DFT results

AgPtBa₂N (space group #123); SOGGA; average DOS within approximately ±0.2 eV of the Fermi level 0.384 states/eV per atom
AlIn₄N₂As₃ (space group #160); HISS; average DOS within approximately ±0.2 eV of the Fermi level 0.066 states/eV per atom
AlY₂Si₂ (space group #71), under biaxial strain of +1% in the (001) plane; LDA (VWN); average DOS within approximately ±0.2 eV of the Fermi level 0.508 states/eV per atom
MgNb2Ru3 (space group P4/mmm); LDA (remark: doubtful: the average over energy may be far from the value at the Fermi level itself, and can even change the other way); average DOS within approximately ±0.2 eV of the Fermi level 0.464 states/eV per atom
Al₂Cu₄HfSr (space group #187), lattice fixed to that of CaHfCu₄Al₂; rVV10; average DOS within approximately ±0.2 eV of the Fermi level 0.470 states/eV per atom
CdSnTe2 (space group R-3m), on the lattice of MgSnTe2; r2SCAN; average DOS within approximately ±0.2 eV of the Fermi level 0.219 states/eV per atom; mean Fermi velocity ⟨v_F⟩ 5.858 10⁵ m/s; directionally averaged bare plasma frequency 2.501 eV; bare in-plane plasma frequency ω_p,ab 2.466 eV; Drude ħω_p (c-axis component) 2.570 eV; ρ × λ (directional average) 49.55 10⁻¹⁶ Ω m²
SnScAg₂ (space group #123); WC+SOC; average DOS within approximately ±0.2 eV of the Fermi level 0.610 states/eV per atom; mean Fermi velocity ⟨v_F⟩ 5.117 10⁵ m/s
ZnCuPdLa (space group #160), -3.6% biaxial strain in (112̄0), no Poisson relaxation; LDA; average DOS within approximately ±0.2 eV of the Fermi level 0.570 states/eV per atom; mean Fermi velocity ⟨v_F⟩ 4.954 10⁵ m/s
cubic TiC, +1% [110] uniaxial strain; HSE06; average DOS within approximately ±0.2 eV of the Fermi level 0.098 states/eV per atom; E_strain 1.414 meV/atom; uniaxial stress (+ tensile, − compressive) 4.745 GPa
D03 Fe₃Si, -2.4% strain along [001], no Poisson relaxation; HISS; average DOS within approximately ±0.2 eV of the Fermi level 0.227 states/eV per atom; spin polarisation near the Fermi level -4.20 %; largest single-site spin moment (m_max) 2.939 μ_B [experiment: unstrained Fe3Si (Cu2MnAl type, Fm-3m): ordered moment = 2.15 μB (for Fe, Fe II site)]
Co₂MoNb (space group #65); r2SCAN; average DOS within approximately ±0.2 eV of the Fermi level 0.899 states/eV per atom; mean Fermi velocity ⟨v_F⟩ 4.363 10⁵ m/s; directionally averaged bare plasma frequency 6.789 eV; ρ × λ (directional average) 5.764 10⁻¹⁶ Ω m²
NiHfSc (space group #129); HSE06; average DOS within approximately ±0.2 eV of the Fermi level 0.699 states/eV per atom